Calculated properties

a Si dangling bond (backed by two Si and one Ge) near the interface of SiO2 on Si0.75Ge0.25(110) strained to Si, 0.8 Å into the Si0.75Ge0.25 from interface 2, total charge 0, reaction: Si• + HF → Si-F + H by r2SCAN + harmonic transition-state theory (remark: one path at one site in one model; the released atom ends up bonded, not free; only H's modes are counted; no tunnelling; not checked against measurements) -> factor by which the forward reaction is faster with hydrogen than with deuterium at 125 °C 6.5, factor by which the forward reaction is faster with hydrogen than with deuterium at 400 °C 3.0, reverse H/D kinetic isotope effect at 125 °C 2.2, reverse H/D kinetic isotope effect at 400 °C 1.7